First-principles data

With harmonic transition-state theory on rev-vdW-DF2, we obtain for the Al(C2H5)3Cl + TaCl4 → Al(C2H5)2Cl + Ta(C2H5)Cl4 reaction with all species adsorbed on Al-terminated Al3Ta(110) (remark: this method missed its lab check on barriers; the program warned about an electronic state; the surface itself rearranges) a log10 of the forward rate constant in s⁻¹ at 200 °C, per site at unit coverages of -6.3, a log10 of the forward rate constant in s⁻¹ at 300 °C, per site at unit coverages of -3.2 and a log10 of the forward rate constant in s⁻¹ at 400 °C, per site at unit coverages of -1.1.

Calculations on a gain peak (mostly the rock of CH3 bonded to N) in the infrared difference spectrum (after less before, reacting groups only, field normal to the surface, 20 cm-1 line width) of the step O-H* + HfCp(NMe2)3 → O-Hf(C5H5)(NMe2)2* + HNMe2 on (101) surface of α-cristobalite SiO2 with 4.9 Q³ silanols/nm² (cell area 1.6 nm²) with r2SCAN+rVV10 (remark: not checked against measurements; the product may have lower forms) yield an increase in IIR per cell, reported as one line of the same peak amplitude of 8.3 km/mol.